Simulation summary

At the ωB97M-V/C-PCM//B3LYP-D4 level, the wet-etch step in which aqueous HF₂⁻ breaks the Si-H bond of SiGe (modeled as the cluster SiH(GeH₃)₂-H) (with 3 extra explicit water molecules and 1 M etchant, via an associative route) (remark: this method missed its lab check; the change with temperature is unreliable) shows a log10(k_Eyring/s⁻¹) per bond at 80 °C with 1 mol/L etchant of -0.7.
At the ωB97M-V/C-PCM//B3LYP-D4 level, the aqueous cleavage of the Si-N bond of Si(OH)F2-NHSiH3 (a cluster model of silicon nitride) by HF with H3O⁺ (3 further explicit waters, etchant at 1 mol/L, its parts already together, associative path) (remark: this method missed its lab check; the change with temperature is unreliable; ωB97M-V's Si-N barriers are far below those from measured etch rates) shows a log10 of the Eyring rate constant per bond (s⁻¹) at 80 °C and 1 M preassociated etchant of 3.4.
According to LC-ωPBE-D3(BJ)/SMD//B3LYP-D4, the aqueous cleavage of the Si-N bond of SiF-NH at a corner of the cage Si4(NH)6, whose other corners bear H (a cluster model of silicon nitride) by OH⁻ (3 further explicit waters, etchant at 1 mol/L, associative path) (remark: this method missed its lab check; the change with temperature is unreliable; ωB97M-V's Si-N barriers are far below those from measured etch rates) has a log10(k_Eyring/s⁻¹) per bond at 80 °C with 1 mol/L etchant of 2.8.
According to ωB97M-V/C-PCM//B3LYP-D4, HF attack with Si–N bond breaking at the Si(OH)₂-NH site of a Si(OH)₂NH(SiH₂NH)₂ ring cluster representing silicon nitride in aqueous medium (with 3 extra explicit water molecules and 1 M etchant, via an associative route) (remark: this method missed its lab check; the change with temperature is unreliable; ωB97M-V's Si-N barriers are far below those from measured etch rates) has a log10(k_Eyring/s⁻¹) per bond at 80 °C with 1 mol/L etchant of 4.8.
According to PBE0-D3(BJ)/SMD//B3LYP-D4, the cleavage of the Sn–O bond in the tin-oxo resist model cluster Sn(CH₃)(OH)₂-OSn(OH)₂CH₃ by aqueous HCl (3 extra explicit H2O, [preassociated etchant] = 1 M, via initial coordination of the entering group to the metal) (remark: this method missed its lab check; the change with temperature is unreliable; the metal has fewer neighbors than in many solids, so may react far more easily than its film; the metal may hold too few waters; ωB97M-V's barriers on metals are below measured ones; forms with a further bridge, which can be much lower, were left out) has a log10 of the Eyring rate constant per bond (s⁻¹) at 80 °C and 1 M preassociated etchant of 9.3.
According to PBE0-D3(BJ)/SMD//B3LYP-D4, OH⁻-induced Si–O scission of Si(NH₂)₃-OSiH₃ (SiON cluster model) in water (with 3 extra explicit water molecules and 1 M etchant, via an associative route) (remark: this method missed its lab check; the change with temperature is unreliable) has a log10(k_Eyring/s⁻¹) per bond at 80 °C with 1 mol/L etchant of 1.2.
According to PBE0-D3(BJ)/SMD//B3LYP-D4, the aqueous cleavage of the Si-O bond of Si(OH)3-OAl(OH)3⁻ (a cluster model of a silicate of Al) by HF with H3O⁺ (with 3 extra water molecules treated explicitly, 1 mol L⁻¹ preassembled etchant, via an associative pathway) (remark: this method missed its lab check; the change with temperature is unreliable; the metal has fewer neighbors than in many solids, so may react far more easily than its film; the metal may hold too few waters; forms with a further bridge, which can be much lower, were left out) has a log10 of the Eyring rate constant per bond (s⁻¹) at 80 °C and 1 M preassociated etchant of 3.6.
At the PBE0-D3(BJ)/SMD//B3LYP-D4 level, the aqueous cleavage of the In-O bond of In(OH)2(H2O)-OSn(OH)3 (a cluster model of an oxide of In, Ga, Zn or Sn, such as IGZO or ITO) by HF (3 additional explicit water molecules, 1 M etchant, pathway in which the metal first binds the incoming group) (remark: this method missed its lab check; the change with temperature is unreliable; the metal has fewer neighbors than in many solids, so may react far more easily than its film; the metal may hold too few waters; ωB97M-V's barriers on metals are below measured ones; forms with a further bridge, which can be much lower, were left out) shows a log10(k_Eyring/s⁻¹) per bond at 80 °C with 1 mol/L etchant of 6.2.
At the r2SCAN-D4/SMD//B3LYP-D4 level, the aqueous cleavage of the Si-C bond of Si(OH)2F-CH2SiH3 (a cluster model of SiC or SiCO) by water (3 further explicit waters, in pure water, associative path) (remark: this method missed its lab check; the change with temperature is unreliable) shows a log10 of the Eyring rate constant per bond (s⁻¹) in pure water at 80 °C of -11.2 and a log10 of the Eyring rate constant per bond (s⁻¹) in pure water at 160 °C of -8.4.
According to LC-ωPBE-D3(BJ)/SMD//B3LYP-D4, the Zr-O cleavage reaction in the wet etch of Zr silicate by aqueous HF₂⁻ (model cluster Zr(OH)₃-OSi(OH)₃) (3 additional explicit water molecules, 1 M etchant, pathway in which the metal first binds the incoming group) (remark: this method missed its lab check; the change with temperature is unreliable; the metal has fewer neighbors than in many solids, so may react far more easily than its film; the metal may hold too few waters; ωB97M-V's barriers on metals are below measured ones; forms with a further bridge, which can be much lower, were left out) has a log10(k_Eyring/s⁻¹) per bond at 80 °C with 1 mol/L etchant of 5.0.
According to LC-ωPBE-D3(BJ)/SMD//B3LYP-D4, the aqueous cleavage of the Si-Ge bond of SiH(SiH3)2-GeH3 (a cluster model of SiGe) by water (3 further explicit waters, in pure water, direct path with no adduct) (remark: this method missed its lab check; the change with temperature is unreliable; ωB97M-V's barriers for Ge and SiGe are far above those from measured etch rates) has a log10 of the Eyring rate constant per bond (s⁻¹) in pure water at 80 °C of -10.5 and a log10 of the Eyring rate constant per bond (s⁻¹) in pure water at 160 °C of -7.6.
At the r2SCAN-D4/SMD//B3LYP-D4 level, Si–N bond cleavage in SiH₂(NH₂)-NHSiH₃ (a cluster model of H-rich nitride or polysilazane) by OH⁻ in aqueous solution (with 3 extra explicit water molecules and 1 M etchant, via an associative route) (remark: this method missed its lab check; the change with temperature is unreliable; ωB97M-V's Si-N barriers are far below those from measured etch rates) shows a log10(k_Eyring/s⁻¹) per bond at 80 °C with 1 mol/L etchant of 4.6.
At the ωB97M-V/C-PCM//B3LYP-D4 level, the aqueous cleavage of the Si-N bond of Si(NH2)2(OH)-NHSiH3 (a cluster model of silicon nitride) by water (helped by NH4⁺) (3 further explicit waters, etchant at 1 mol/L, associative path) (remark: this method missed its lab check; the change with temperature is unreliable; ωB97M-V's Si-N barriers are far below those from measured etch rates) shows a log10(k_Eyring/s⁻¹) per bond at 80 °C with 1 mol/L etchant of 4.2.
According to r2SCAN-D4/SMD//B3LYP-D4, the aqueous cleavage of the Si-O bond of Si(OSiH3)3-OH (a cluster model of SiO2) by F⁻ (3 further explicit waters, etchant at 1 mol/L, associative path) (remark: this method missed its lab check; the change with temperature is unreliable) has a log10(k_Eyring/s⁻¹) per bond at 80 °C with 1 mol/L etchant of -0.6.
At the ωB97M-V/C-PCM//B3LYP-D4 level, the oxidation of SiH(SiH₃)₂-SiH₃ (a cluster analogue of silicon) at its Si-Si linkage by H₂O₂ plus HCl in aqueous media (1 mol dm⁻³ preassociated etchant, 3 further water molecules treated explicitly, oxidation in one elementary step) (remark: this method missed its lab check; the change with temperature is unreliable) shows a log10 of the Eyring rate constant per bond (s⁻¹) at 80 °C and 1 M preassociated etchant of -9.6.
At the ωB97M-V/C-PCM//B3LYP-D4 level, Si-O bond breaking by HF(aq) plus H₃O⁺(aq) in SiO₂ modeled as a Si(OSiH₃)₃-OH cluster (with 3 extra water molecules treated explicitly, 1 mol L⁻¹ preassembled etchant, via an associative pathway) (remark: this method missed its lab check; the change with temperature is unreliable) shows a log10 of the Eyring rate constant per bond (s⁻¹) at 80 °C and 1 M preassociated etchant of -0.9.
According to LC-ωPBE-D3(BJ)/SMD//B3LYP-D4, the aqueous cleavage of the Si-O bond of Si(C3H7)(OH)2-OSiH3 (a cluster model of a low-k film or a silane's monolayer) by water (extra explicit H2O: 3, medium: pure water, mechanism: associative) (remark: this method missed its lab check; the change with temperature is unreliable) has a log10 of the Eyring rate constant per bond (s⁻¹) in pure water at 80 °C of -5.4 and a log10 of the Eyring rate constant per bond (s⁻¹) in pure water at 160 °C of -3.9.
According to ωB97M-V/C-PCM//B3LYP-D4, the aqueous cleavage of the Sn-O bond of Sn(OH)3-OZn(OH)(H2O)2 (a cluster model of an oxide of In, Ga, Zn or Sn, such as IGZO or ITO) by OH⁻ (3 further explicit waters, etchant at 1 mol/L, hydrolysis) (remark: this method missed its lab check; the change with temperature is unreliable; the metal has fewer neighbors than in many solids, so may react far more easily than its film; the metal may hold too few waters; ωB97M-V's barriers on metals are below measured ones; forms with a further bridge, which can be much lower, were left out) has a log10(k_Eyring/s⁻¹) per bond at 80 °C with 1 mol/L etchant of 5.1.
At the ωB97M-V/C-PCM//B3LYP-D4 level, the aqueous cleavage of the Si-N bond of Si(NHSiH3)3-NH2 (a cluster model of silicon nitride) by F⁻ (3 further explicit waters, etchant at 1 mol/L, associative path) (remark: this method missed its lab check; the change with temperature is unreliable; ωB97M-V's Si-N barriers are far below those from measured etch rates) shows a log10(k_Eyring/s⁻¹) per bond at 80 °C with 1 mol/L etchant of 1.8.
At the PBE0-D3(BJ)/SMD//B3LYP-D4 level, the aqueous cleavage of the Si-N bond of Si(OH)3-NHSi(OH)3 (a cluster model of silicon nitride) by HF2⁻ (3 further explicit waters, etchant at 1 mol/L, associative path) (remark: this method missed its lab check; the change with temperature is unreliable; ωB97M-V's Si-N barriers are far below those from measured etch rates) shows a log10(k_Eyring/s⁻¹) per bond at 80 °C with 1 mol/L etchant of 4.3.
According to LC-ωPBE-D3(BJ)/SMD//B3LYP-D4, the aqueous cleavage of the Si-Si bond of SiH(OSiH3)(SiH3)-SiH3 (a cluster model of silicon's native oxide) by F⁻ (with 3 extra explicit water molecules and 1 M etchant, via an associative route) (remark: this method missed its lab check; the change with temperature is unreliable; B3LYP-D4 and ωB97M-V disagree, so the saddle may be misplaced) has a log10(k_Eyring/s⁻¹) per bond at 80 °C with 1 mol/L etchant of -1.7.
According to DLPNO-CCSD(T)/CBS//B3LYP-D4 plus ωB97M-V/SMD solvation, the aqueous oxidation of the Si-H bond of SiH2(GeH3)-H (a cluster model of SiGe) by H2O2 (3 further explicit waters, etchant at 1 mol/L, multistep oxidation) (remark: this method missed its lab check; the change with temperature is unreliable) has a log10(k_Eyring/s⁻¹) per bond at 80 °C with 1 mol/L etchant of -9.2.
At the r2SCAN-D4/SMD//B3LYP-D4 level, the aqueous-phase hydrolysis of the Ga-As linkage by H₃O⁺ in the Ga(OH)₂(H₂O)-AsH₂ cluster representing GaAs (with 2 extra water molecules treated explicitly, 1 mol L⁻¹ etchant, via hydrolysis) (remark: this method missed its lab check; the change with temperature is unreliable; the metal has fewer neighbors than in many solids, so may react far more easily than its film; the metal may hold too few waters; ωB97M-V's barriers on metals are below measured ones) shows a log10(k_Eyring/s⁻¹) per bond at 80 °C with 1 mol/L etchant of 3.9 and a log10(k_Eyring/s⁻¹) per bond at 160 °C with 1 mol/L etchant of 5.6.
According to LC-ωPBE-D3(BJ)/SMD//B3LYP-D4, the solution-phase oxidation by HO₂⁻ of the Ge–Si linkage in GeH(SiH₃)(OH)–SiH₃ (a cluster mimicking SiGe, with water as solvent) (stepwise oxidation mechanism, 3 additional explicit waters, etchant concentration 1 mol/L) (remark: this method missed its lab check; the change with temperature is unreliable; ωB97M-V's barriers for Ge and SiGe are far above those from measured etch rates) has a log10(k_Eyring/s⁻¹) per bond at 80 °C with 1 mol/L etchant of 1.4.